Calculated properties

Q: What does r2SCAN with semicore states give for an O atom (bonded to 3 In and 1 Zn at 2.11 to 2.23 Å) in amorphous InGaZnO_x (In/Ga/Zn molar ratio 3/1/2) (quenched, defect-free, sample ID 3) (remark: such values missed their lab check; a learned potential made the glass)?
A: The oxygen-17 quadrupolar coupling C_Q is 2.50 MHz.

Q: What does HSE06 on r2SCAN geometries give for an O atom (bonded to 2 In and 1 Ga at 1.79 to 2.10 Å) in reduced-density amorphous InGaZnO4 (ρ = 5.53 g cm⁻³) (quenched, defect-free, sample ID 1) (remark: such values missed their lab check; a learned potential made the glass)?
A: The oxygen-17 quadrupolar coupling C_Q is 4.77 MHz.

Task: estimate the LAK on r2SCAN geometries result for an O atom (bonded to 3 In and 1 Zn; 3.77 Å from the defect) at an O vacancy holding one H (charge -1; as H on metal; the missing O was bonded to 1 Ga and 2 Zn; nearest metals In at 1.6 Å, In at 1.8 Å, Zn at 1.9 Å, Zn at 3.5 Å and In at 3.6 Å) in amorphous InGaZnO_x (In/Ga/Zn molar ratio 5/1/3) (remark: such values missed their lab check; a learned potential made the glass; it may ionize in a larger cell; metals trap two of the electrons, and in HSE06 such forms are almost never as stable as charge +1).
Answer: oxygen-17 quadrupolar coupling C_Q 1.12 MHz

Q: What does HSE06 on r2SCAN geometries give for an O atom (bonded to 2 In and 1 Zn at 1.90 to 2.11 Å) in amorphous InGaZnO_x (In/Ga/Zn molar ratio 1/3/6) (quenched, defect-free, sample ID 3) (remark: such values missed their lab check; a learned potential made the glass)?
A: The oxygen-17 quadrupolar coupling C_Q is 6.29 MHz.